First-principles data

crystal; space group; case; method; remark; average DOS within approximately ±0.2 eV of the Fermi level [states/eV per atom]
MgPb; Pmma; (100) surface, 16.0 Å film; r²SCAN; doubtful: the cells may differ in a second way, such as a distortion that only some of them made, so their differences needn't come from the stated change; 0.362